Simulation summary

r²SCAN+rVV10 run on orthorhombic NaHgCl3 (sodium trichloromercurate) (No. 62) finished: distance to the next valence band = 0.00 eV
r²SCAN run on rhombohedral WYN3 (No. 161) finished: distance to the next valence band = 0.38 eV
r²SCAN+rVV10 run on trigonal MgLaCsBr6 (No. 163) finished: distance to the next valence band = 0.00 eV
r²SCAN run on orthorhombic SrAl2P2O8F2 (No. 19) finished: distance to the next valence band = 0.00 eV